Q: What does r2SCAN give for Ca₂Ga₃Si (space group Cm)?
A: The mean bond length between the Si site and its 10 nearest neighbours is 2.974 Å.